{"formula": "h-BN", "case": "nearest-neighbor V_{B}–Si_{B} pair, experimental lattice constants, q = -2", "xc": "DFT (r2SCAN)", "remark": "such values missed their lab check, which had only other elements", "initial-state chemical shift of the boron 1s binding energy for one atom 3.9 Å from the centre of the defect, referenced to the perfect lattice [eV]": -1.55}